DFT results

Calculations on a C dangling bond with three Si neighbors and an added O atom near the polar 4H-SiC/SiO2 interface (1.0 Å into the 4H-SiC from interface 2, the C face, (000-1), of 4H-SiC against SiO2) with HSE06 (remark: one site in one model; shallow levels aren't counted; a lower structure may be missing; the passivant also bonds to other atoms) yield a stable charge state at the VBM of 4H-SiC of 1 e and a stable charge state for EF at the 4H-SiC conduction band minimum of -1 e.